Simulation summary

DFT-HSE06 gives a neutral missing Rh atom (V_Rh) (next to 12 Rh) in MoRh7 [No. 225] (32-atom cell, Rh-rich) (remark: doubtful: it includes the strain energy of another functional's geometry) a defect formation energy of 2.21 eV. r2SCAN+D3(BJ) predicts that an I-for-S substitution (I_S) (next to 3 W) in WMoS2Te2 [No. 11] (1 in 8) has a DOS within ~0.4 eV of EF of 0.342 states/eV per atom. DFT-HSE06 gives an Y-for-Ta substitution (Y_Ta) (site 2 of 2) in 4H(b)-TaSe2 (1 in 12) a DOS within ~0.4 eV of EF of 0.437 states/eV per atom. DFT-r2SCAN predicts that the (11-20) surface of SrCrF6 [No. 166] (7.1 Å film) (remark: doubtful: the reference from which the result counts may be unsound) has a surface energy of 0.14 J/m^2.